DFT results

Compound & Symmetry & System & Theory & Remark & Result \\
\hline
O2 adsorbed on Ru(0001) precovered with 1.3 dmpd per nm² & - & 1.59 nm² cell, dmpd: 2,4-dimethylpentadienyl & rev-vdW-DF2 & this method missed its lab check on clean surfaces; an adsorbed state may be short-lived; only a state on top of the layer, and a chemisorbed one may have been missed & adsorbate binding energy (negative = attractive) -0.25 eV \\
gaseous MoEtCl5 & - & - & PBE0-D3(BJ) & - & d_Mo-C (central atom-ligand bond) 2.195 Å; closest Mo-Cl separation between the central atom and its ligands 2.247 Å; longest Mo-Cl bond length, centre to ligand 2.388 Å; IAO charge on the central Mo 1.24 e; q$_{Bader}$(Mo), central atom 2.12 e \\
a-HfO$_2$ with an OH site density of 6.7 sites/nm² & - & reaction O-H* + Hf(OtBu)4 → O-Hf(OtBu)3* + tBuOH (Hf(OtBu)4 = tetrakis(tert-butoxo)hafnium) at a full inhibitor layer of aniline (bound by aniline + OH* → C6H6N* + H2O; 4.2 per nm²), less one molecule per cell,, slab cell with a surface area of 1.19 nm² & r²SCAN+rVV10 & not checked against measurements; a surface atom is drawn up, over an unknown barrier; an unconfirmed saddle; crowded by its periodic images; one patch of a glass that a learned potential made & activation energy E$_a$ referenced to the adsorbed state 1.59 eV \\
gas-phase addition Nb((CH3)3CN)(N(CH3)2)3 + H2 → NbH((CH3)3CNH)(N(CH3)2)3 & - & - & transition-state theory with Eckart tunneling on PW6B95-D3(BJ)//ωB97X-D3(BJ) & not checked against measurements; may be far slower at low pressure & base-10 logarithm of the limiting high-pressure rate constant k$_∞$ in cm³ molecule⁻¹ s⁻¹ at 100 °C -29.9; base-10 logarithm of the limiting high-pressure rate constant k$_∞$ in cm³ molecule⁻¹ s⁻¹ at 200 °C -26.2; base-10 logarithm of the limiting high-pressure rate constant k$_∞$ in cm³ molecule⁻¹ s⁻¹ at 300 °C -23.7; base-10 logarithm of the limiting high-pressure rate constant k$_∞$ in cm³ molecule⁻¹ s⁻¹ at 400 °C -21.9 \\
otherwise H-covered Si(001)-2×1 & - & band of the Ge-H stretch of GeH bonded to Ge and two Si (one mode per cell) at the reacting site after the step SbH3(g) → SbH2* + H* (at the two atoms of one dimer (bare Ge and bare Ge)), 2.4 nm² cell & GGA-PBEsol & not checked against measurements; the product may have lower forms; rough, from few k-points & infrared intensity per cell, sum of the two in-plane polarizations 35 km/mol \\
the reaction CH3C(O)CH2O* → CH2C(O)CH2O* + H* on Cu(111) & - & - & rev-vdW-DF2 & - & carbon-hydrogen distance in the activated complex (bond being broken) 1.79 Å; magnitude of the imaginary vibrational wavenumber at the saddle point, slab kept rigid 703 cm^-1; Bader charge on the adsorbate in the transition state (net) -1.08 e; zero-point energy correction to the forward activation energy -0.19 eV \\
CuAu-ordered Ga$_{0.5}$Al$_{0.5}$As & - & Sb$_\text{As}$ center, ordered alloy, chemical potentials referenced to the elemental phases & rev-vdW-DF2 with HSE06 band edges & not checked against measurements & energy of defect formation with the Fermi level at the gap centre 0.89 eV; equilibrium charge state for a mid-gap Fermi level 0.00 e \\
α-quartz SiO$_2$(0001) surface at a geminal hydroxyl coverage of 9.7 nm⁻² & - & Sn atom (in C8H26N4Sn; bonded to 4 N, and to O of the surface) of reacted Sn(NMe2)4 (turned into C8H26N4Sn (with H2 from the slab, on O)), surface coverage 0.70 nm⁻² & HSE06 ΔSCF on r²SCAN+rVV10 geometries & not checked against measurements; other products may be lower & core-level Sn 3d5/2 binding-energy shift (relative to Sn bonded to 4 N in gaseous Sn(NMe2)4) 1.58 eV \\
In-Ga-Zn oxide (amorphous, 5:1:3 metal atomic ratio) & - & O atom (bonded to 3 In and 1 Zn; 2.83 Å from the defect) at an O vacancy holding one H (charge +1; as H on metal; the missing O was bonded to 2 In, 1 Ga and 1 Zn; nearest metals In at 2.0 Å, In at 2.2 Å, Zn at 2.5 Å, Ga at 2.8 Å and Zn at 3.6 Å) & r²SCAN & such values missed their lab check; a learned potential made the glass; the structure isn't a minimum in HSE06 & ¹⁷O QCC (C_Q) 1.92 MHz; EFG asymmetry parameter η 0.87 \\
gas-phase dissociative electron attachment e⁻ + InCl3(NCMe) → InCl2(NCMe)⁻ (as loosely held pieces) + Cl & - & NCMe: acetonitrile & r²SCAN-D4//ωB97X-D3(BJ) & not checked against measurements & 0 K thermochemical threshold energy 0.81 eV \\
gas-phase reaction BH2(OSiMe3) → BH2 + OSiMe3 & - & - & r²SCAN-D4//PBE0-D3(BJ) & not checked against measurements & reaction enthalpy for bond cleavage at 298 K 606.9 kJ/mol \\
ZnTe & #216 & (110) antiphase boundary, laterally shifted from the ideal geometry, n = 2×10²⁰ cm⁻³ & LDA on r²SCAN geometries & not checked against measurements & fault energy per unit area 1051 mJ/m² \\
In-Ga-Zn oxide (amorphous, 10:1:1 metal atomic ratio) & - & H atom (neighbours In at 1.81 Å (which has 4 O), In at 2.14 Å (5 O), In at 2.38 Å (5 O); nearest O at 2.43 and 2.78 Å) at an O vacancy holding one H (charge -1; as H on metal; the missing O was bonded to 4 In; nearest metals In at 2.2 Å, In at 2.2 Å, In at 2.2 Å, In at 2.3 Å and In at 3.6 Å) & HSE06 on r²SCAN geometries & such values missed their lab check, which had only other elements; a learned potential made the glass; it may ionize in a larger cell; metals trap two of the electrons, and in HSE06 such forms are almost never as stable as charge +1 & ²H quadrupole coupling constant C_Q 0.055 MHz; EFG asymmetry parameter η 0.30 \\
TiB$_2$ & #191 & Al$_\text{B}$ center, Δμ$_i$ ≤ 0 and vacancy E$_f$ ≥ 0 as the only bounds on the rich limits, no limits from other compounds & RPBE on r²SCAN geometries & not checked against measurements; may not be converged with the cell's size & solution energy of Al under Ti-rich conditions, relative to bulk Al 2.97 eV; solution energy of Al under B-rich conditions, relative to bulk Al 4.52 eV \\
corundum (Al$_2$O$_3$) & - & Va$_\text{O}$-F$_\text{O}$ associate, charge 0, spin 1/2, about C1 symmetry, nucleus: O with 4 Al at 1.84 to 1.98 Å, 3.79 Å from the atom with the most spin & r²SCAN on HSE06 geometries & in a test radical the isotropic part was over 25% off the all-electron value & ¹⁷O A$_{iso}$ -32.1 MHz; anisotropic ¹⁷O hyperfine coupling constant b (A∥ = a + 2b) -2.67 MHz \\
B migration in bulk fcc Rh & - & - & GGA-PBEsol & the same calculation in r2SCAN missed its lab check & ΔE$_{sub}$ of B relative to the most stable B state there 1.35 eV; energy difference between interstitial B and the most stable state of B there 0.00 eV \\